{"compound": "MnFe2", "space_group": "Cmcm", "system": "+2.4% biaxial strain in the (100) plane, other dimensions held", "method": "r2SCAN meta-GGA", "remark": "without LO-TO splitting", "highest phonon wavenumber at q = 0 (without LO–TO splitting) [cm-1]": 287}
{"compound": "Rh2AlSc", "space_group": "Fm-3m", "system": "on the lattice of ScZrRh2", "method": "rev-vdW-DF2", "electronic density of states near the Fermi level (within about 0.2 eV) [states/eV per atom]": 0.295, "average v_F [10⁵ m/s]": 3.691}
{"compound": "HfMnN2", "space_group": "P3m1", "system": "on the lattice of ZnHfN2", "method": "HISS", "magnetic moment per atom [μ_B/atom]": 1.25}
{"compound": "Sc2GaP", "space_group": "Cmcm", "method": "DFT (PBEsol)", "formation energy from the elements [eV atom⁻¹]": -1.10}
{"compound": "NaC2O2", "space_group": "C2/m", "method": "DFT (PBEsol)", "atomic volume [A^3/atom]": 12.8}
{"compound": "SnAuBa", "space_group": "P63/mmc", "system": "+1.5% biaxial strain in the (11-20) plane", "method": "PET-MAD-S 1.6 (machine-learned potential)", "ΔE vs. the undeformed cell [meV/atom]": 3.055, "mean in-plane stress (negative in compression) [GPa]": 0.964}
{"compound": "Ba2TlKBr6", "space_group": "R3", "method": "DFT-LDA", "calculated E_gap [eV]": 3.92}
{"compound": "Bi2NiLa", "space_group": "P4/nmm", "method": "rev-vdW-DF2", "atomic volume [A^3/atom]": 25.9}